Calculated properties

SrC2O2N2 (strontium cyanate) (R3c)
functional: r²SCANh
static permittivity: 9

CdZnSbAs (P2_1/c)
functional: DFT-r2SCAN
density: 6.43 g/cm³
energy above competing phases: 51 meV/atom
cohesive energy: 2.10 eV/atom